DFT results

When an O atom (bonded to 1 In, 1 Ga and 2 Zn; 3.80 Å from the defect) at interstitial H (charge -1; as a hydroxyl; nearest metals Ga at 2.6 Å, Zn at 2.6 Å, Ga at 2.7 Å, Zn at 2.7 Å and In at 3.0 Å) in non-crystalline InGaZnO$_{4}$ formed by cooling at 270 kelvin per picosecond is calculated with LAK on r2SCAN geometries (remark: such values missed their lab check; a learned potential made the glass; it may ionize in a larger cell; metals trap two of the electrons, and in HSE06 such forms are almost never as stable as charge +1; includes a lasting rearrangement of the glass), the ¹⁷O NMR quadrupolar coupling parameter C_Q is 3.43 MHz.
We ran r²SCAN on an O atom (bonded to 3 In; 2.02 Å from the defect) at an O vacancy holding two H (charge +2; as one H on metal and a hydroxyl; the missing O was bonded to 4 In; nearest metals In at 2.0 Å, In at 2.1 Å, In at 2.7 Å, In at 2.8 Å and In at 3.8 Å) in a-In$_{2}$O$_{3}$ (remark: such values missed their lab check; a learned potential made the glass) and found that its ¹⁷O NMR quadrupolar coupling parameter C_Q is 4.83 MHz and its quadrupole asymmetry parameter η is 0.68.
We ran r²SCAN on an O atom (bonded to 2 Ga and 1 Zn; 3.60 Å from the defect) at interstitial H (charge +1; as a hydroxyl; nearest metals Ga at 2.4 Å, Ga at 2.5 Å, Ga at 2.5 Å, Ga at 2.7 Å and In at 3.2 Å) in amorphous InGaZnO_x (In/Ga/Zn molar ratio 1/3/2) (remark: such values missed their lab check; a learned potential made the glass) and found that its ¹⁷O NMR quadrupolar coupling parameter C_Q is 4.10 MHz and its quadrupole asymmetry parameter η is 0.64.
When an O atom (bonded to 3 In and 1 Zn; 2.57 Å from the defect) at an O vacancy holding one H (charge +1; as H on metal; the missing O was bonded to 3 In and 1 Zn; nearest metals Zn at 1.9 Å, In at 2.1 Å, In at 2.2 Å, In at 2.4 Å and In at 3.6 Å) in amorphous InGaZnO_x (In/Ga/Zn molar ratio 4/1/1) is calculated with r²SCAN (remark: such values missed their lab check; a learned potential made the glass), the ¹⁷O NMR quadrupolar coupling parameter C_Q is 4.48 MHz and the quadrupole asymmetry parameter η is 0.43.
We ran LAK on r2SCAN geometries on an O atom (bonded to 3 In at 2.08 to 2.18 Å) in amorphous InGaZnO_x (In/Ga/Zn molar ratio 2/3/1) (defect-free, melt-quenched sample 1) (remark: such values missed their lab check; a learned potential made the glass) and found that its ¹⁷O NMR quadrupolar coupling parameter C_Q is -4.10 MHz.
When an O atom (bonded to 1 In, 1 Ga and 1 Zn; 3.13 Å from the defect) at an O vacancy holding one H (charge -1; as H on metal; the missing O was bonded to 1 In, 1 Ga and 1 Zn; nearest metals Ga at 2.1 Å, Zn at 2.3 Å, Zn at 3.1 Å, In at 3.4 Å and Zn at 3.5 Å) in amorphous In-Ga-Zn oxide (In:Ga:Zn = 1:3:6) is calculated with HSE06 on r2SCAN geometries (remark: such values missed their lab check; a learned potential made the glass; it may ionize in a larger cell; metals trap two of the electrons, and in HSE06 such forms are almost never as stable as charge +1), the ¹⁷O NMR quadrupolar coupling parameter C_Q is 4.09 MHz.
When an O atom (bonded to 2 In and 1 Ga; 3.72 Å from the defect) at interstitial H (charge +1; as a hydroxyl; nearest metals Zn at 2.3 Å, In at 2.4 Å, Ga at 2.5 Å, Zn at 2.7 Å and In at 3.0 Å) in amorphous InGaZnO_x (In/Ga/Zn molar ratio 4/2/3) is calculated with r²SCAN (remark: such values missed their lab check; a learned potential made the glass; includes a lasting rearrangement of the glass), the ¹⁷O NMR quadrupolar coupling parameter C_Q is 4.06 MHz and the quadrupole asymmetry parameter η is 0.61.
When an O atom (bonded to 1 In and 2 Ga; 3.13 Å from the defect) at interstitial H (charge +1; as a hydroxyl; nearest metals Ga at 2.3 Å, Ga at 2.4 Å, Ga at 2.5 Å, In at 3.1 Å and In at 3.2 Å) in amorphous In-Ga oxide (In:Ga = 1:5) is calculated with LAK on r2SCAN geometries (remark: such values missed their lab check; a learned potential made the glass), the ¹⁷O NMR quadrupolar coupling parameter C_Q is 5.41 MHz.
When an O atom (bonded to 2 In, 1 Ga and 1 Zn at 1.88 to 2.23 Å) in amorphous InGaZnO_x (In/Ga/Zn molar ratio 3/1/2) (defect-free, melt-quenched sample 2) is calculated with r2SCAN with semicore states (remark: such values missed their lab check; a learned potential made the glass), the ¹⁷O NMR quadrupolar coupling parameter C_Q is 3.10 MHz.
We ran r²SCAN on an O atom (bonded to 2 In and 1 Ga at 1.82 to 2.12 Å) (the lower in coupling of 2 such) in amorphous InGaZnO_x (In/Ga/Zn molar ratio 3/2/1) (defect-free, melt-quenched sample 1) (remark: such values missed their lab check; a learned potential made the glass) and found that its ¹⁷O NMR quadrupolar coupling parameter C_Q is 5.42 MHz and its quadrupole asymmetry parameter η is 0.58.
When an O atom (bonded to 2 In and 1 Ga; 2.95 Å from the defect) at an O vacancy (charge 0; the missing O was bonded to 2 In and 1 Ga; nearest metals Ga at 1.6 Å, In at 2.0 Å, In at 2.6 Å, In at 2.9 Å and In at 3.7 Å) in amorphous In-Ga oxide (In:Ga = 3:1) is calculated with HSE06 on r2SCAN geometries (remark: such values missed their lab check; a learned potential made the glass), the ¹⁷O NMR quadrupolar coupling parameter C_Q is 6.07 MHz.
When an O atom (bonded to 1 Ga and 3 Zn at 1.90 to 2.10 Å) in amorphous InGaZnO_x (In/Ga/Zn molar ratio 1/2/1) (defect-free, melt-quenched sample 2) is calculated with HSE06 on r2SCAN geometries (remark: such values missed their lab check; a learned potential made the glass), the ¹⁷O NMR quadrupolar coupling parameter C_Q is 2.36 MHz.
When an O atom (bonded to 2 In and 2 Ga; 3.67 Å from the defect) at interstitial H (charge -1; as a hydroxyl; nearest metals In at 2.6 Å, In at 2.7 Å, Ga at 2.9 Å, Ga at 3.0 Å and Ga at 3.2 Å) in a-In-Ga-O (cation ratio In:Ga = 1:2) is calculated with HSE06 on r2SCAN geometries (remark: such values missed their lab check; a learned potential made the glass; metals trap two of the electrons, and in HSE06 such forms are almost never as stable as charge +1; includes a lasting rearrangement of the glass), the ¹⁷O NMR quadrupolar coupling parameter C_Q is -1.55 MHz.
When an O atom (bonded to 2 In and 2 Zn at 1.97 to 2.15 Å) in amorphous InGaZnO_x (In/Ga/Zn molar ratio 2/1/2) (defect-free, melt-quenched sample 3) is calculated with r²SCAN (remark: such values missed their lab check; a learned potential made the glass), the ¹⁷O NMR quadrupolar coupling parameter C_Q is -1.63 MHz and the quadrupole asymmetry parameter η is 0.68.
We ran r²SCAN on an O atom (bonded to 1 Ga and 3 Zn; 3.98 Å from the defect) at interstitial H (charge -1; as H on metal; nearest metals Zn at 1.7 Å, Zn at 1.8 Å, Zn at 1.9 Å, In at 3.3 Å and In at 3.3 Å) in amorphous InGaZnO_x (In/Ga/Zn molar ratio 5/1/3) (remark: such values missed their lab check; a learned potential made the glass; usually not the lowest form at this charge) and found that its ¹⁷O NMR quadrupolar coupling parameter C_Q is 1.98 MHz and its quadrupole asymmetry parameter η is 0.83.
When an O atom (bonded to 1 In and 3 Zn; 3.11 Å from the defect) at an O vacancy holding one H (charge -1; as H on metal; the missing O was bonded to 1 In and 3 Zn; nearest metals Zn at 1.8 Å, Zn at 2.1 Å, In at 2.2 Å, Zn at 2.4 Å and Zn at 3.3 Å) in a-In-Zn-O (cation ratio In:Zn = 1:1) is calculated with HSE06 on r2SCAN geometries (remark: such values missed their lab check; a learned potential made the glass; it may ionize in a larger cell; metals trap two of the electrons, and in HSE06 such forms are almost never as stable as charge +1), the ¹⁷O NMR quadrupolar coupling parameter C_Q is -1.43 MHz.